DFT results

[DFT (r2SCAN)] amorphous In-Ga-Zn oxide (In:Ga:Zn = 2:1:2), Zn atom (with a share of the trapped electrons; neighbours O at 1.94, 1.99 and 2.09 Å; nearest metal Ga at 2.45 Å; 1.84 Å from the defect) at an O vacancy (charge 0; the missing O was bonded to 1 In, 1 Ga and 1 Zn; nearest metals Ga at 1.7 Å, Zn at 1.8 Å, Zn at 2.6 Å, In at 2.9 Å and Ga at 3.7 Å) (remark: a learned potential made the glass): gain of s electrons in the atom's sphere (relative to the same atom without the defect) = 0.07
[LDA + Landauer transport] RuAl (CsCl-type) Σ9[1-10](221) STGB with Mn on Al sites, solute concentration per unit boundary area: 1.25 nm⁻² (remark: the same calculation in r2SCAN missed its lab check on pure metals' clean boundaries; the solute hardly binds there; the solute's site lies off the boundary plane; what a magnetic solute adds depends strongly on the functional; may not be converged): specific resistance added to the clean boundary's = 0.099 fΩ m², specific resistance = 0.915 fΩ m², mean electron reflection probability = 55.8 %, Landauer conductance per area = 0.6093 ×10¹⁵ S/m²
[r2SCAN-D4//ωB97X-D3(BJ)] gas-phase formation of SiHCl(NH2)2 and HCl from SiHCl2NH2 and NH3 by protonolysis (remark: the same calculation in ωB97M-V missed its lab check on activation energies; the saddle lies below the separated products): activation enthalpy at 298 K (from separated reactants, singlet path) = 5.5 kJ/mol
[r2SCAN with semicore states] amorphous Ga-Zn oxide (Ga:Zn = 5:1), Zn atom (bonded to 6 O at 1.95 to 2.39 Å), defect-free, quenched sample 5 (remark: such values missed their lab check; a learned potential made the glass): quadrupole coupling C_Q of ⁶⁷Zn = 13.2 MHz
[B3LYP-D4/C-PCM with no outer waters] [Ti(C7H5O3)(OH)(H2O)3]²⁺(aq), distorted octahedral, singlet, ligand bound by 1 carboxyl O and 1 phenolic O, protonated at carboxyl O; ligand, in any protonation state: salicylate: highest harmonic wavenumber = 3805 cm-1
[ωB97M-V//r2SCAN+rVV10] amorphous SiO2 surface bearing 4.1 OH groups per nm², reaction O-H* + O-Fe(C5H5)* → (O)2Fe* + CpH (later ligand exchange; following O-H* + FeCp2 → O-Fe(C5H5)* + CpH; the grafted Fe is bonded to one O and one OH of the surface), lateral cell area of 1.45 nm² (remark: not checked against measurements; its electronic state is in doubt; may be largely strain; one patch of a glass that a learned potential made): reaction energy (to the separated products) = 0.96 eV
[hybrid DFT (HSE06)] ScAl7N8 in Cm, Bi on Al's site, an ordered alloy, on the 2a site with 4 N neighbours at a mean 1.91 Å (remark: spin-orbit coupling matters here, and is left out; the host's gap may be too narrow): transition level above valence band (+2/+1) = 1.81 eV, transition level below conduction band (+2/+1) = 3.53 eV, transition level above valence band (+1/0) = 2.31 eV, transition level below conduction band (+1/0) = 3.03 eV
[r2SCAN on r2SCAN+rVV10 geometries] bare β-Ga2O3 (010) surface, surface Ga atom (bonded to 3 O, and to N of the adsorbate; level with the adsorbate-free surface's top heavy atom; one of 2 alike) beside the adsorbed product of the step Hf(NMe2)4 → Hf(NMe2)3* + NMe2*, areal coverage of 0.73 per square nanometer (remark: the surface is metastable, as it has a lower form; the product may have lower forms): Bader charge of Ga (ground state) = 1.83 e, Bader charge of Ga (with the core hole, counting its charge) = 2.19 e, range of the initial-state Ga 2p3/2 shifts over the like atoms (highest less lowest) = 0.07 eV
[r2SCAN+rVV10//rev-vdW-DF2] the reaction RuCl4* → RuCl3* + Cl* on Ru(0001) precovered with 5.9 CH3 per nm², 1.02 nm² cell (remark: the same calculation in rev-vdW-DF2 missed its lab check on clean surfaces' barriers; the saddle has no imaginary mode on a rigid slab; the layer rearranges into a higher form than its reference, and a lower one may exist; may be bound too weakly, as this method favours another spin): activation barrier from the adsorbed reactant = 0.22 eV, energy of the transition state relative to the gas-phase reactant = -4.41 eV, energy of the transition state less that on the clean surface, both relative to the gas = 2.02 eV
[HSE06 on r2SCAN geometries] amorphous oxide with a metal composition of In:Ga:Zn = 5:1:3, O atom (bonded to 3 In and 1 Zn; 3.71 Å from the defect) at interstitial H (charge -1; as H on metal; nearest metals Zn at 1.7 Å, In at 1.9 Å, In at 2.7 Å, In at 3.3 Å and Ga at 3.3 Å) (remark: such values missed their lab check; a learned potential made the glass; usually not the lowest form at this charge): quadrupole coupling C_Q of ¹⁷O = 1.98 MHz
[r2SCAN+rVV10] AlN(10-10) fully covered with Al–OH and N–H groups (one adsorbate per top-layer Al or N), gain peak (mostly the Si-O stretch of O bonded to Al and Si) in the infrared difference spectrum (after less before, reacting groups only, field normal to the surface, 20 cm-1 line width) of the step O-H* + SiMe3(NMe2) → O-SiMe3* + HNMe2, A_cell = 0.9 nm² (remark: the product may have lower forms): harmonic wavenumber = 1042 cm-1
[DFT (r2SCAN)] rearranged form of bare β-Si3N4(0001), one impact of a neutral 35 eV Ar atom, incident along the normal, aimed at a point 0.1 Å from the highest atom, which is N, on a line that passes 0.10 Å from N at the top and 1.47 Å from Si 0.6 Å below the top, slab at 0 K, at the moment of the greatest force on the projectile (remark: not checked against measurements; one trajectory, not a mean): potential energy (relative to the slab at rest and the projectile far away) = 10.21 eV